Task: estimate the HSE06 hybrid DFT result for the Nᵢ–B_Al pair in wurtzite aluminium nitride (space group P6₃mc, #186) (charge +2, spin 1/2, about Cs symmetry, nucleus: Al with 4 N at 1.85 to 1.94 Å, 2.74 Å from the atom with the most spin, mean of 2 alike).
Answer: ²⁷Al nuclear quadrupole coupling constant (NQCC) 8.61 MHz, η 0.20, spin-up minus spin-down electron count in the atom's Voronoi cell 0.018 electrons, s-orbital spin population in the atom's PAW sphere 0.005 electrons, l = 1 component of the spin population in the atom's PAW sphere 0.008 electrons and integrated d spin density inside the atomic PAW sphere 0.004 electrons

Q: What does RPBE give for H diffusion along the coincidence interface of Rh(111) with bcc Ta(110) (matched at 6:5 surface cells, rotated by 19.5°, Ta strained by -0.4% and -2.4%) (remark: the same calculation in r2SCAN missed its lab check; an idealized interface; the defect probably lies lower away from the interface)?
A: The interstitial hydrogen energy relative to the most stable hydrogen state there is 0.00 eV.